Calculated properties

Cu Σ5(210) STGB | LDA (SIESTA, on a learned potential's structure, single-ζ) | specific resistance 0.1403 fΩ m²
Ru (10-15) grain boundary (structure 2) | r2SCAN (our DFT code, on a learned potential's structure) | specific resistance 0.6303 fΩ m²
Σ5 twist (100) grain boundary in Cu with S for its roomy atom and its tight atom taken out | LDA (SIESTA, on a learned potential's structure, single-ζ) | specific resistance 0.7041 fΩ m²